compound  space group  case  method  remark  result
Cr5Al8  R3m  -  optPBE-vdW  -  DOS near E$_{F}$ (about ±0.4 eV) 0.833 states/eV per atom; spin polarization near E$_{F}$ 0.34 %; maximum spin magnetic moment on a single atom 0.836 Bohr magnetons
L12 PtNi$_{3}$  No. 221  Sc$_\text{Ni}$ defect, 1/24 substitution  PBEsol  -  DOS near E$_{F}$ (about ±0.4 eV) 1.483 states/eV per atom; spin polarization near E$_{F}$ -47.03 %; maximum spin magnetic moment on a single atom 0.703 Bohr magnetons
Hf4NiSi  I422  Mn substituting for Ni, 1 in 4  HSE06  doubtful: the average over energy may be far from the value at the Fermi level itself, and can even change the other way  DOS near E$_{F}$ (about ±0.4 eV) 0.684 states/eV per atom
HfCr$_{6}$P$_{4}$  No. 187  Sb$_\text{P}$ defect (6-fold site), 1/12 substitution  PBEsol  doubtful  DOS near E$_{F}$ (about ±0.4 eV) 0.911 states/eV per atom; spin polarization near E$_{F}$ 3.28 %; M$_{tot}$ per cell 0.564 Bohr magnetons; maximum spin magnetic moment on a single atom 1.073 Bohr magnetons
W$_{2}$TiMoSe$_{8}$  No. 8  -  GFN1-xTB (tight binding)  -  DOS near E$_{F}$ (about ±0.4 eV) 0.434 states/eV per atom
FeCoAs  No. 189  Mn$_\text{Fe}$ defect, 1/9 substitution  PBEsol  -  DOS near E$_{F}$ (about ±0.4 eV) 0.793 states/eV per atom; spin polarization near E$_{F}$ -57.48 %; M$_{tot}$ per cell 20.35 Bohr magnetons; maximum spin magnetic moment on a single atom 2.943 Bohr magnetons
Ni$_{5}$GaSe$_{8}$  No. 119  Ni$_\text{i}$[0] defect, supercell of 28 atoms  LDA  -  DOS near E$_{F}$ (about ±0.4 eV) 0.671 states/eV per atom
MgZr5ScSn  Amm2  -  HISS  -  DOS near E$_{F}$ (about ±0.4 eV) 0.745 states/eV per atom; MgZr$_{6}$Sn–MgSc$_{6}$Sn mixing energy (P-6m2 endmembers as reference) 23.44 meV per atom